Simulation summary

| Formula | Symmetry | Method | Result |
|---|---|---|---|
| ordered Sc0.6Al0.1In0.3N | No. 38 | mBJ | hole mass (harmonic mean over directions) 0.607 m_e |
| F2LaN2Ta | No. 36 | PBE | lattice constant a 3.848 Å; lattice constant b 15.06 Å; lattice constant c 6.205 Å; density 7.127 g/cm³; mean distance to the nearest neighbour 2.091 Å; shortest distance between two atoms 1.891 Å |